First-principles data

According to HSE06 on r2SCAN geometries, Sb on Si's site at the 30° Shockley partial in Si (Fd-3m) (Burgers vector 1/6⟨112⟩, line along ⟨110⟩, glide plane (111), core structure: glide set, with its core atoms paired along the line, one defect per 15.4 Å of line) (remark: the same calculation in r2SCAN missed its lab check) has a defect–dislocation interaction energy, attraction counted as positive, Fermi energy 0.16 eV above the valence band edge of 0.20 eV and a defect–dislocation interaction energy, attraction counted as positive, Fermi energy 1.11 eV above the valence band edge of 0.20 eV. According to r²SCAN, C_{Si}-C_{N} in beta-Si₃N₄ (P6₃/m, #176) (-3 charge state, on the nitrogen site with 3 silicon neighbors between 1.73 and 1.74 Å) (remark: such values missed their lab check; the frozen core may make Si's shifts 10 to 20% too large) has an initial-state Si 2p core-level binding energy shift relative to the pristine crystal for an atom 3.6 Å from the defect center of -2.06 eV and an initial-state Si 2p core-level binding energy shift relative to the pristine crystal for an atom 3.7 Å from the defect center of -2.17 eV. At the r2SCAN + SOC + Boltzmann transport with a constant mean free path level, rutile NbO₂ (cell and coordinates from the r²SCAN meta-GGA) (remark: the same calculation in r2SCAN missed its lab check; the lattice has imaginary phonons at 295 K in one or more functionals; so anisotropic that a polycrystal's value can lie far from the mean) shows an ordinary Hall effect (OHE) coefficient in a weak a-axis magnetic field at 295 K (negative for electrons) of -1.99 ×10⁻¹⁰ m³/C, a low-field ordinary Hall coefficient R_H at 295 K for B ∥ c of -0.577 ×10⁻¹⁰ m³/C and a direction-averaged ordinary low-field Hall coefficient R_H at 295 K (negative for electrons) of -1.52 ×10⁻¹⁰ m³/C. According to PBEsol ΔSCF on r2SCAN+rVV10 geometries, an O atom (in C6H15O3Ti; bonded to H and Ti; accepting an H bond from O, donating an H bond to O) of the adsorbed product of the step O-Ti(OiPr)3* + H2O → O-Ti(OH)(OiPr)2* + iPrOH (earlier: Ti(OiPr)4 binds at O-H and loses OiPr as iPrOH) on hydroxylated anatase TiO2(001), with 4.7 terminal OH per nm² (coverage 0.78 per nm²) (remark: not checked against measurements; the real surface's full reconstruction is left out; the product may have lower forms) has an O 1s BE shift from O with 2 bonded H neighbors in H₂O vapor of -3.12 eV.